{"compound": "adsorbed atomic H on Al/Sc-terminated, (111)-oriented Al3Sc predosed with Br to a coverage of 8.6 × 10¹⁴ atoms/cm²", "system": "slab area 1.16 × 10⁻¹⁴ cm² per cell", "method": "rev-vdW-DF2", "remark": "this method missed its lab check on clean surfaces", "formation energy relative to H2(g) [eV]": -0.26, "ΔE_ads relative to the clean surface (positive = weaker adsorption) [eV]": 0.17}
{"compound": "cristobalite-like germanium diselenide", "space_group": "I-42d", "system": "K interstitial", "method": "r2SCAN+rVV10 with HSE06 band edges", "remark": "a lower state may be missing; the carriers may be the host's own; a further charge may be stable", "sole stable charge state [e]": 1}
{"compound": "monoclinic zirconia", "system": "defect pair of Sc at the Zr position and Cl at the O position, charge +1, spin 1/2, on the O site with 3 Zr at a mean 2.09 Å, about C1 symmetry, nucleus: Zr with 7 O at 2.06 to 2.26 Å, 2.26 Å from the atom with the most spin", "method": "DD-PBE0 on HSE06 geometries", "remark": "this charge is never the stable one", "quadrupole interaction constant eQV_zz/h for zirconium-91 [MHz]": -27.9, "net spin within the atom's Voronoi cell [electrons]": -0.007}
{"compound": "corundum (alumina)", "system": "Nb at the Al position, q = -1, 3 unpaired spins", "method": "r2SCAN + T-matrix", "remark": "not checked against measurements; the defect's scattering is probably a little low; a charged defect's resonance can depend on the cell's size; leaves out scattering by the defect's spin or reorientation", "lowest resonance frequency of phonon scattering from scattering phase shifts, sharp and broad resonances alike [THz]": 4.8}
{"compound": "amorphous Ga-Zn oxide (Ga:Zn = 5:1)", "system": "O atom (bonded to 3 Ga; 2.81 Å from the defect) at interstitial H (charge -1; as H on metal; nearest metals Ga at 1.6 Å, Ga at 2.3 Å, Ga at 2.8 Å, Ga at 2.9 Å and Zn at 3.0 Å)", "method": "r2SCAN meta-GGA", "remark": "such values missed their lab check; a learned potential made the glass; usually not the lowest form at this charge", "C_Q (e²qQ/h) of ¹⁷O [MHz]": 5.71, "quadrupolar asymmetry": 0.17}
{"compound": "monoclinic hafnium oxide", "system": "defect pair of Nb at the Hf position and In at the Hf position, net spin moment: 0 μB for charge 0, 1 μB for charge -1", "method": "HSE06 hybrid DFT", "remark": "such energies were too low in their lab check", "vertical emission energy for radiative capture of an electron by the defect in charge state 0 [eV]": 0.78, "vertical electron photoionization energy of the defect in charge state -1 [eV]": 2.63}
{"compound": "aqueous conversion of [Cr(C3H3O4)(H2O)4]²⁺ (octahedral, quartet, ligand bound by 2 carboxyl O, protonated at carboxyl O) to [Cr(C3H3O4)(H2O)5]²⁺ (octahedral, quartet, ligand bound by 1 carboxyl O, protonated at carboxyl O)", "system": "balanced by liquid water; ligand, in any protonation state: malonate", "method": "ωB97M-V/SMD//B3LYP-D4 with no outer waters", "remark": "not checked against measurements", "standard-state Gibbs free energy change (25 °C) [kJ/mol]": -1.9}
{"compound": "bilayer of ZrSSe (Se-Zr-S from the bottom) on ZrSSe (S-Zr-Se from the bottom) in AbC BcA stacking", "system": "bottom-up stacking notation, uppercase anions", "method": "HSE06-D3(BJ) on r2SCAN+rVV10 geometries", "remark": "not checked against measurements; sensitive to the layer spacing, which this method didn't relax", "total energy relative to the AbC AbC-stacked bilayer [meV per unit cell]": 44.07}
{"compound": "Si(111) surface with each outermost Si atom capped by one F atom", "system": "Cl atom (bonded to Si of the surface) of reacted BCl3 (split into BCl2F (with F from the slab, with no bond to the surface) and Cl (on Si)), adsorbate coverage of 0.87 per nm²", "method": "r2SCAN on r2SCAN+rVV10 geometries", "remark": "an idealized termination; other products may be lower", "Bader atomic charge q(Cl) in the electronic ground state [e]": -0.71, "net Bader charge of the core-ionized chlorine atom, core-hole charge included [e]": 0.01, "adsorbate's uptake of Bader electrons in response to core ionisation (overstates the charge transfer)": 0.27}
{"compound": "chlorine interstitial (Cl_i) in amorphous In2O3", "system": "site where it sits as a chloride ion in charge state -1, Cl bonded to two In atoms at 2.46 and 2.93 Å, EF at the CBM, relative to ½Cl2", "method": "HSE06 (relaxed in HSE06)", "remark": "a learned potential made the glass; not checked against measurements; one site in one model; includes a lasting rearrangement of the glass", "E^f (q = -1) [eV]": -0.05}
{"compound": "GaN(10-10) (clean surface)", "system": "O atom (in HO2; bonded to H and O, and to Ga of the surface; donating an H bond to N) of reacted H2O2 (split into HO2 (on Ga) and H (on N)), adsorbate coverage of 1.01 per nm²", "method": "r2SCAN ΔSCF on r2SCAN+rVV10 geometries", "remark": "not checked against measurements; other products may be lower; less sure, as electrons probably drifted into a level that the hole pulls down", "ΔBE(O 1s) vs. O bonded to H and O in H2O2(g) [eV]": -2.23, "ΔE_final O 1s vs. O bonded to H and O in H2O2 vapour [eV]": -3.27}
{"compound": "the reactant complex of the gas-phase abstraction Ru(MeCp)2 + NH2 → Ru(cyclo[C(CH2)CHCHCHCH])(MeCp) + NH3", "system": "doublet", "method": "ωB97M-V//ωB97X-D3(BJ)", "remark": "not checked against measurements", "enthalpy change from the free reactants at 298 K [kJ/mol]": -9.1}
{"compound": "α-quartz SiO2(10-10) with 7.6 vicinal silanols per nm², after adsorbing 6.1 HCl per nm²", "system": "periodic surface cell, 1.31 nm² in area", "method": "RPBE//r2SCAN+rVV10", "ΔE_vac vs. the unmodified surface (referenced to the potential deep in the slab) [eV]": 0.76}
{"compound": "w-aluminum nitride", "system": "Ir at the Al position, charge -2, spin 1, about C3v symmetry, nucleus: Al with 4 N at 1.84 to 1.92 Å, 2.76 Å from the atom with the most spin, mean of 3 alike", "method": "DD-PBE0 on HSE06 geometries", "remark": "the isotropic part lacks core polarization", "²⁷Al isotropic hyperfine coupling constant [MHz]": -0.86, "²⁷Al anisotropic hyperfine constant b (A∥ = a + 2b) [MHz]": 0.61}
{"compound": "a free-standing (111) film of 3 cation layers cut from polar orthorhombic (Pca21) Hf0.5Zr0.5O2", "system": "polar axis c, Hf and Zr in alternate planes, with 4 × (O replaced by 2 F) on each face per 45 Å² cell", "method": "one-shot HSE06 on r2SCAN+rVV10 orbitals and geometries", "remark": "not checked against measurements; it may have no barrier to the lower form; only metastable", "IP − IP_bare (each from the bulk valence band edge and averaged over both faces) [eV]": 2.24}
{"compound": "Zn-doped AlAs (F-43m, 6.8×10²⁰ cm⁻³, 3.12% of Al sites substituted)", "system": "neutral dopants arranged periodically, fixed undoped r2SCAN cell, without spin-orbit interaction", "method": "TASK on r2SCAN geometries", "remark": "not checked against measurements", "valence band maximum relative to the Fermi level [eV]": 0.130, "conduction band minimum relative to the Fermi level [eV]": 2.527}
{"compound": "a-Ta2O5 with OH coverage of 4.7 nm⁻²", "system": "N atom (in C6H18N3Ta; bonded to 2 C and Ta; one of 3 alike) of the adsorbed product of the step O-H* + O-Ta(NMe2)4* → (O)2Ta(NMe2)3* + HNMe2 (earlier: Ta(NMe2)5 binds at O-H and loses NMe2 as HNMe2), adsorbate coverage of 0.79 per nm²", "method": "r2SCAN+rVV10", "remark": "one small patch, and a learned potential made the glass; the surface is metastable, as it has a lower form; the product may have lower forms", "bonded N–C distance [Å]": 1.46, "bonded N–Ta distance [Å]": 1.97, "height above the topmost non-hydrogen atom of the adsorbate-free surface [Å]": 1.2}
{"compound": "β-Si3N4(0001) with NH2 at 6.0 × 10¹⁴ cm⁻² and NH at 6.0 × 10¹⁴ cm⁻²", "system": "reaction N-H* + Al2Me6 → N-Al2Me5* + CH4 (first ligand exchange), simulation box cross-sectional area: 1.50 nm2", "method": "r2SCAN+rVV10", "remark": "a bond of the adsorbed molecule has already changed", "ΔZPE of adsorption prior to reaction [eV]": 0.01}
{"compound": "the aqueous cleavage of the Ge-O bond of Ge(OH)F2-OSiH3 (a cluster model of SiGe's oxide) by F⁻", "system": "3 further explicit waters, etchant at 1 mol/L, associative path", "method": "LC-ωPBE-D3(BJ)/SMD//B3LYP-D4", "remark": "this method missed its lab check", "Gibbs free energy of the reactant complex relative to the separated reactants at 25 °C [kJ/mol]": 22.2, "Gibbs free energy of the first transition state (Ge-O bond formation) relative to the separated reactants at 25 °C [kJ/mol]": 24.7, "ΔG(INT1, adduct) at 25 °C relative to separated reactants [kJ/mol]": -4.5, "ΔG of the second intermediate vs. separated reactants (adduct, 25 °C) [kJ/mol]": -23.0, "ΔG(TS3) vs. separated reactants (Ge–F formation, H transfer, 25 °C) [kJ/mol]": 15.2, "Gibbs free energy of the third intermediate (adduct) relative to the separated reactants at 25 °C [kJ/mol]": 6.4}
{"compound": "Si0.5Ge0.5(100)-p(2×2) (clean, asymmetric-dimer model)", "system": "Si atom (in F3Si; bonded to 3 F, and to Ge of the surface) of reacted SiF4 (split into F3Si (on Ge) and F (on Si)), adsorbate coverage of 0.82 per nm²", "method": "r2SCAN+rVV10", "remark": "one random arrangement of the alloy; other products may be lower", "smallest bonded Si–F distance [Å]": 1.58, "longest Si–F bond length [Å]": 1.59, "r(Si_ads–Ge_surf) [Å]": 2.34, "height above the topmost non-hydrogen atom of the adsorbate-free surface [Å]": 1.6}
{"compound": "gas-phase reaction CH2CCHNH2 → CHCCHNH2 + H", "method": "rev-vdW-DF2//PBE0-D3(BJ)", "remark": "not checked against measurements", "reaction enthalpy at 298 K [kJ/mol]": 355.0}
{"compound": "otherwise unpassivated AlAs(110) surface", "system": "reaction C2H5* + H* → C2H6(g) (recombinative desorption) at two bonded surface atoms (Al-C2H5 and As-H), slab model with a 1.36 nm² lateral cell", "method": "HSE06-D3(BJ)//r2SCAN+rVV10", "remark": "r2SCAN+rVV10 missed its lab check on barriers; a higher saddle may lie on the way", "Ea [eV]": 1.34, "Ea,rev (from adsorbed products) [eV]": 1.64}
{"compound": "amorphous In-Ga oxide (In:Ga = 2:1)", "system": "In atom (bonded to 5 O; 3.38 Å from the defect) at interstitial H (charge +1; as a hydroxyl; nearest metals Ga at 2.5 Å, In at 2.7 Å, In at 2.8 Å, Ga at 3.1 Å and In at 3.1 Å)", "method": "LAK on r2SCAN geometries", "remark": "such values missed their lab check, which had only other elements; a learned potential made the glass; includes a lasting rearrangement of the glass", "C_Q (e²qQ/h) of ¹¹⁵In [MHz]": 78}
{"compound": "non-crystalline In–Ga–Zn oxide with [In]:[Ga]:[Zn] = 2:1:2", "system": "H atom (neighbours Zn at 1.63 Å (which has 3 O), In at 1.89 Å (4 O); nearest O at 2.81 and 2.86 Å) at interstitial H (charge -1; as H on metal; nearest metals Zn at 1.6 Å, In at 1.9 Å, Ga at 3.4 Å, Zn at 3.5 Å and Zn at 3.5 Å)", "method": "LAK on r2SCAN geometries", "remark": "such values missed their lab check, which had only other elements; a learned potential made the glass; usually not the lowest form at this charge", "C_Q(²H) [MHz]": 0.071, "quadrupolar asymmetry": 0.31}